Mg6SSe2Te3 in Pm, No. 6 (+2.4% biaxial strain in the (100) plane) was studied in DFT-LDA, where its volume equals 29 Å³ per atom.
Within r²SCAN, TlAgCd2F4Cl2 in I4mm (at 1 GPa) is found to have a computed smallest direct gap of 3.115 eV.